Calculated properties

Crystal	Symmetry	Case	Theory	Electronic density of states near the Fermi level (within about 0.4 eV) [states/eV per atom]
Ta2W2S7Se	P3m1	-	optB88-vdW	0.327
nickel monosilicide	Pmmn	substitutional Al on the Si site, 12.5% Al	PBEsol	0.219
ordered Zr$_{0.25}$Ti$_{0.75}$N	C2/m	-	PBE	0.405
Sn2WMoS8	Pmm2	Sb substituting for Sn (site 1 of 2), 1 in 4	r²SCAN+SOC	0.295
GaGe$_2$SbTe$_5$	P3m1	substitutional Sn on the Sb site, 1 in 4	rVV10	0.391
Hf5ZrN6	P2/m	As substituting for N (site 2 of 4), 1 in 12	RPBE	0.289
Zn$_4$ZrP$_2$As$_2$	P4/mmm	substitutional Te on the As site (4-fold site), 12.5% Te	PBEsol	0.193
WPt2	Immm	neutral W vacancy, 27-atom cell	r2SCAN	0.553